Simulation summary

wurtzite AlN (space group P63mc), Sb on N's site, charge -1, spin 1/2, about Cs symmetry, nucleus: Sb with 4 Al at 2.36 to 2.41 Å, part of the defect, 2.41 Å from the atom with the most spin by HSE (remark: the isotropic part lacks core polarization) -> A(¹²¹Sb) principal value (smallest in magnitude) -13.9 MHz, ¹²¹Sb HFC tensor principal value (intermediate in magnitude) -15.1 MHz, largest-magnitude principal component of A(¹²¹Sb) -16.0 MHz
cassiterite (O<sub>2</sub>Sn), Sb-Zn pair (Sb<sub>Sn</sub>–Zn<sub>Sn</sub>), charge +1, spin 1, about C1 symmetry, nucleus: Sb with 6 O at 1.94 to 2.03 Å, part of the defect, 4.97 Å from the atom with the most spin by HSE (remark: the isotropic part lacks core polarization) -> A(¹²¹Sb) principal value (smallest in magnitude) -2.78 MHz, ¹²¹Sb HFC tensor principal value (intermediate in magnitude) -3.26 MHz, largest-magnitude principal component of A(¹²¹Sb) -3.44 MHz